Calculated properties

formula & symmetry & functional & result \\
\hline
Sr₂Pd₄Ga₃Sb & #115 & r2SCAN meta-GGA & ρλ figure of merit along the worst transport axis 45.2 ×10⁻¹⁶ Ω m² \\
Ti4Ni3Zn & R-3m & r2SCAN meta-GGA & ρλ figure of merit along the worst transport axis 20.5 ×10⁻¹⁶ Ω m² \\
Sc₆Fe₂Ge & #71 & r2SCAN meta-GGA & ρλ figure of merit along the worst transport axis 67.5 ×10⁻¹⁶ Ω m²; transport spin polarization 26 % \\
Y3Ir2PtIn3 & P-62m & r2SCAN meta-GGA & ρλ figure of merit along the worst transport axis 25.6 ×10⁻¹⁶ Ω m² \\
FeNiP₄ & #10 & r2SCAN meta-GGA & ρλ figure of merit along the worst transport axis 154 ×10⁻¹⁶ Ω m² \\
NbV₅Ir₂ & #115 & r2SCAN meta-GGA & ρλ figure of merit along the worst transport axis 13.9 ×10⁻¹⁶ Ω m² \\
Ba₂LaAl₂As₄ & #12 & r²SCAN+rVV10 & ρλ figure of merit along the worst transport axis 85.5 ×10⁻¹⁶ Ω m² \\
Ba₃Au₃Zn₈ & #71 & r2SCAN meta-GGA & ρλ figure of merit along the worst transport axis 36.1 ×10⁻¹⁶ Ω m² \\
CaScAu4Al2 & R-3m & r2SCAN meta-GGA & ρλ figure of merit along the worst transport axis 17.3 ×10⁻¹⁶ Ω m² \\
La₂Ir₄AuGe₃ & #115 & r2SCAN meta-GGA & ρλ figure of merit along the worst transport axis 54.6 ×10⁻¹⁶ Ω m² \\
Mg₄IrGe & #15 & r2SCAN meta-GGA & ρλ figure of merit along the worst transport axis 24.7 ×10⁻¹⁶ Ω m² \\
Ca₆PtSb₂ & #189 & r²SCAN+rVV10 & ρλ figure of merit along the worst transport axis 114 ×10⁻¹⁶ Ω m²; transport spin polarization 11 % \\